crystal & space group & case & functional & remark & conduction band minimum below the vacuum level [eV] \\
\hline
(100)-oriented BaBi$_{2}$CaZn surface & Cmc2$_{1}$ & 7.1 Å film & vdW-DF3-opt1 & - & 3.4 \\
(010)-oriented Hf$_{2}$N$_{2}$O surface & P2$_{1}$/m & 6.8 Å film & HSE06 & - & 1.9 \\
F$_{6}$MoZn & - & ultrathin sheet & PBEsol & - & 5.8 \\
(110)-oriented AgO$_{6}$V$_{2}$ surface & P-1 & 9.9 Å film & HISS & - & 5.9 \\
Cl$_{6}$Cs$_{2}$FeLi & - & (110)-oriented film, about 14 Å thick, with F for the outermost Cl & HSE06 & - & 4.4 \\
(010)-oriented Bi$_{2}$GeSe$_{5}$Sn surface & Cm & 5.8 Å film & SCAN+rVV10 & - & 3.6 \\
(100)-oriented Fr$_{2}$H$_{2}$Pt surface & I4/mmm & 4.4 Å film & HISS & - & 1.0 \\
(110)-oriented ordered Si$_{0.5}$Ge$_{0.25}$Sn$_{0.25}$ surface & Fmm2 & 13.0 Å film, hydrogen-capped & r2SCAN & - & 3.8 \\
LaLu2AlO6 & Pmn21 & (110) surface, 9.3 Å film & HISS & - & 1.4 \\
(100)-oriented F$_{2}$OPb$_{2}$ surface & P4$_{2}$/nmc & 8.2 Å film & HSE06 & - & 2.5 \\
AgIn2SbTe2 & Cmc21 & (110) surface, 13.7 Å film & HISS & - & 3.9 \\
GeSb$_{4}$SnTe$_{8}$ & Pm & ultrathin sheet, 1 layer & PBEsol+D3 & doubtful & 5.0 \\
(110)-oriented BiCaIO$_{2}$ surface & Cmcm & 10.5 Å film & PBEsol & - & 2.2 \\
(11-20)-oriented Pb$_{3}$S$_{2}$Se$_{3}$Sn$_{2}$ surface & R3m & 4.2 Å film & HSE06 & - & 3.1 \\
(101)-oriented BiO$_{2}$Zr$_{2}$ surface & I4/mmm & 7.1 Å film & LDA & - & 2.9 \\
InBiTe & Pnma & (010) surface, 8.9 Å film & HSE06 & - & 4.2 \\
(100)-oriented Mg$_{3}$SSe$_{2}$ surface & Immm & 9.5 Å film & EV93 & - & 3.2 \\
(010)-oriented Ga$_{2}$O$_{7}$Si$_{2}$ surface & P2$_{1}$/c & 9.4 Å film & LDA & - & 5.5 \\
Br$_{2}$LuS$_{2}$Sc & - & ultrathin sheet & HSE06 & doubtful & 4.0 \\
ordered SnS$_{0.25}$Se$_{1.75}$ & - & ultrathin sheet & r²SCAN+rVV10 & doubtful & 5.2 \\
(100)-oriented F$_{3}$Li$_{2}$Rb surface & I4/mmm & 7.7 Å film & r2SCAN & - & 0.5 \\
MgTe & - & (010) film, about 14 Å thick & r2SCAN & - & 3.1 \\
RbNa2SbO4 & I-42m & (100) surface, 5.9 Å film & HSE06 & - & 2.5 \\
ordered GaSe$_{0.5}$S$_{0.5}$ & P2/m & ultrathin sheet, 2 layers & HISS & - & 3.4 \\